Task: estimate the HSE06 result for RbFeNbTe$_3$ in P2$_1$/m.
Answer: computed electronic band gap 0.32 eV

Q: What does r²SCAN give for TaNb2Rh3 in P4/mmm?
A: The interband imaginary permittivity ε″ at 0.5 eV is 48, the interband imaginary permittivity ε″ at 0.75 eV is 29, the interband imaginary permittivity ε″ at 1 eV is 21, the interband imaginary permittivity ε″ at 1.25 eV is 18, the interband imaginary permittivity ε″ at 1.5 eV is 19 and the interband imaginary permittivity ε″ at 2 eV is 34.

Task: estimate the r²SCAN result for Ba$_2$CaMg$_3$F$_{12}$ in R-3m.
Answer: effective mass of electrons 0.53 m_e

Task: estimate the r²SCAN result for NiCu$_4$ZnAl$_2$ in P4/mmm.
Answer: C11 176 GPa, C12 129 GPa, C13 145 GPa, C33 168 GPa, C44 93.5 GPa and C66 102 GPa

Task: estimate the r²SCAN result for LaAgSn2 in Cmcm.
Answer: CIELAB lightness L* 79, a* 1, yellowness (b*) 3 and metric chroma C*$_{ab}$ 3

Q: What does r²SCAN give for Ti$_2$Pd$_2$Zn$_3$ in C2/m?
A: The interband imaginary permittivity ε″ at 0.5 eV is 41, the interband imaginary permittivity ε″ at 0.75 eV is 44, the interband imaginary permittivity ε″ at 1 eV is 36, the interband imaginary permittivity ε″ at 1.25 eV is 34, the interband imaginary permittivity ε″ at 1.5 eV is 33 and the interband imaginary permittivity ε″ at 2 eV is 22.

Task: estimate the HSE06 result for GdAgO$_2$ in P6$_3$/mmc.
Answer: computed electronic band gap 3.85 eV

Task: estimate the r²SCAN result for La$_2$Si$_3$O$_9$ in C2/m.
Answer: m*$_{DOS}$ (electrons) 8.3 m_e, N$_C$ (300 K) 6e+20 cm⁻³, energy difference between the first and second conduction bands 0.05 eV, m$_h$* 4.4 m_e, valence band DOS mass 6.6 m_e and hole effective density of states (Nv) at 300 K 4.3e+20 cm⁻³

Task: estimate the r²SCAN result for SrAu$_4$GaAl$_8$ in P4mm.
Answer: intraband plasma frequency 5.05 eV, r.m.s. Fermi speed 7.78 ×10⁵ m/s, resistivity–mean free path product (ρλ) 16.0 ×10⁻¹⁶ Ω m², smallest intraband plasma frequency 2.98 eV, ħω_p (max) 5.82 eV and resistivity × MFP along the best axis 12.4 ×10⁻¹⁶ Ω m²

Q: What does r²SCAN+rVV10 give for CsK3S2 in P-4m2?
A: The m*$_{DOS}$ (electrons) is 0.37 m_e, the N$_C$ (300 K) is 5.7e+18 cm⁻³, the energy difference between the first and second conduction bands is 0.76 eV, the m$_h$* is 2.7 m_e, the valence band DOS mass is 2.6 m_e and the hole effective density of states (Nv) at 300 K is 1e+20 cm⁻³.

Q: What does r²SCAN+rVV10 give for C$_{17}$H$_{10}$BrNO$_4$ in P2$_1$?
A: The average Bader volume of C is 9.9 Å^3, the average Bader volume of H is 6.2 Å^3, the average Bader volume of O is 17.7 Å^3, the average Bader volume of N is 6.6 Å^3 and the average Bader volume of Br is 38.6 Å^3.

Q: What does r²SCAN give for Co$_3$Ni$_4$Rh in C2/m?
A: The average Bader volume of Co is 10.6 Å^3, the average Bader volume of Ni is 10.8 Å^3 and the average Bader volume of Rh is 14.0 Å^3.